First-principles data

We ran PBE on holmium arsenide (HoAs) (Fm3̄m) ((110) in-plane biaxial strain of -1.5%) (remark: not the ground state) and found that its N(E) within ~0.2 eV of E_F is 8.443 states/eV per atom, its average Fermi velocity is 0.304 10⁵ m/s, its spin polarization around the Fermi energy is -97.33 % and its largest atomic spin magnetic moment is 3.742 Bohr magnetons.
We ran PBE on Ru2Ni (P-62m) and found that its N(E) within ~0.2 eV of E_F is 1.212 states/eV per atom.